r2SCAN run on BaGa2TiO6 [P1] finished: heat of formation = -2.62 eV/atom
r²SCAN+rVV10 run on ScIn3S6 [C2/m], no spin finished: heat of formation = -1.12 eV/atom
r2SCAN run on V2CrC2 [I4/mmm] finished: heat of formation = -0.44 eV/atom
r²SCAN+U+rVV10 run on TiW2O6 [P42/mnm] finished: heat of formation = -2.44 eV/atom
r²SCAN+U run on InVO3 [P2/c] finished: heat of formation = -2.19 eV/atom
r2SCAN run on Ta2Au2Ge [P4/m] finished: heat of formation = -0.18 eV/atom
r2SCAN run on NaBe2Ni7ScAl12O36 [P-6] finished: heat of formation = -2.37 eV/atom
r²SCAN+U run on Na3CoO(CO3)2 [P1] finished: heat of formation = -1.65 eV/atom
r2SCAN run on W5Mn2B6 [Amm2] finished: heat of formation = -0.35 eV/atom
r²SCAN+rVV10 run on Ge3MoSe6 [P-1] finished: heat of formation = -0.34 eV/atom
r2SCAN run on Hf3TiN5 [Cmcm] finished: heat of formation = -1.86 eV/atom
r²SCAN+rVV10 run on La2SiN2S2 [P-1] finished: heat of formation = -2.01 eV/atom